First-principles data

* gaseous BOBr, name: bromooxoboron: G0W0@ωB97X-D3(BJ)//ωB97X-D3(BJ) (remark: not checked against measurements) ionization energy of occupied level 5, counted from the highest, degenerate levels grouped 26.2 eV, ionization energy of occupied level 6, counted from the highest, degenerate levels grouped 31.0 eV